Pt(MeCp)Me3 adsorbed on bare monoclinic HfO2(-111), undissociated, 0.76 molecules/nm² by ωB97M-V//r2SCAN+rVV10 (remark: not checked against measurements) -> electronic adsorption energy ΔE$_{ads}$, exothermic negative -1.20 eV